First-principles data

Within a calculation of effective masses (r²SCAN on HSE06's structure, without spin-orbit coupling), Ba2CdWO6 (I4/m, tetragonal) is found to have a r²SCAN mean hole effective mass m_h* of 1.01 m_e, a DOS effective mass of electrons m_de of 3.36 m_e, a minimum directional electron effective mass of 1.82 m_e, a maximum directional electron effective mass of 2.12 m_e, a vertical energy gap from the conduction band edge to the next band up of 0.58 eV and a hole DOS mass of 9.41 m_e. Within a calculation of effective masses (r²SCAN on HSE06's structure, without spin-orbit coupling), K2BaSbH (P4/mmm, tetragonal) is found to have a r²SCAN mean hole effective mass m_h* of 0.38 m_e, a DOS effective mass of electrons m_de of 0.72 m_e, a minimum directional electron effective mass of 0.42 m_e, a maximum directional electron effective mass of 0.45 m_e, a vertical energy gap from the conduction band edge to the next band up of 0.00 eV and a hole DOS mass of 0.99 m_e. Within r2SCAN, ZrGeO3 (R-3, rhombohedral) is found to have a r²SCAN mean hole effective mass m_h* of 0.85 m_e, a DOS effective mass of electrons m_de of 5.52 m_e, a minimum directional electron effective mass of 1.12 m_e, a maximum directional electron effective mass of 3.25 m_e, a vertical energy gap from the conduction band edge to the next band up of 0.47 eV and a hole DOS mass of 0.85 m_e. Within a calculation of effective masses (r²SCAN on HSE06's structure, without spin-orbit coupling), Al4P2S3 (Cmc2_1, orthorhombic) is found to have a r²SCAN mean hole effective mass m_h* of 5.32 m_e, a DOS effective mass of electrons m_de of 2.09 m_e, a minimum directional electron effective mass of 0.40 m_e, a maximum directional electron effective mass of 1.39 m_e, a vertical energy gap from the conduction band edge to the next band up of 0.35 eV and a hole DOS mass of 6.98 m_e. Within a calculation of effective masses (r²SCAN on HSE06's structure, without spin-orbit coupling), ZnGa2SiN4 (I-42m, tetragonal) is found to have a r²SCAN mean hole effective mass m_h* of 1.58 m_e, a DOS effective mass of electrons m_de of 0.26 m_e, a minimum directional electron effective mass of 0.26 m_e, a maximum directional electron effective mass of 0.26 m_e, a vertical energy gap from the conduction band edge to the next band up of 0.90 eV and a hole DOS mass of 4.92 m_e. Rb2Pb2O3 (R32) was studied in a calculation of effective masses (r²SCAN on HSE06's structure, without spin-orbit coupling), where its r²SCAN mean hole effective mass m_h* equals 0.42 m_e, its DOS effective mass of electrons m_de equals 0.81 m_e, its minimum directional electron effective mass equals 0.53 m_e, its maximum directional electron effective mass equals 0.85 m_e, its vertical energy gap from the conduction band edge to the next band up equals 0.11 eV and its hole DOS mass equals 0.40 m_e. rock-salt CaO was studied in a calculation of effective masses (r²SCAN on HSE06's structure, without spin-orbit coupling), where its r²SCAN mean hole effective mass m_h* equals 1.42 m_e, its DOS effective mass of electrons m_de equals 1.34 m_e, its minimum directional electron effective mass equals 0.57 m_e, its maximum directional electron effective mass equals 0.57 m_e, its vertical energy gap from the conduction band edge to the next band up equals 4.61 eV and its hole DOS mass equals 3.45 m_e. In experiments on CaO (phase not stated), the electron mass is 0.68 m_e (700 to 800 K, polaron, Hall mobility). Within a calculation of effective masses (r²SCAN on HSE06's structure, without spin-orbit coupling), GaS (Pnnm) is found to have a r²SCAN mean hole effective mass m_h* of 0.87 m_e, a DOS effective mass of electrons m_de of 1.95 m_e, a minimum directional electron effective mass of 0.48 m_e, a maximum directional electron effective mass of 1.09 m_e, a vertical energy gap from the conduction band edge to the next band up of 0.26 eV and a hole DOS mass of 1.52 m_e.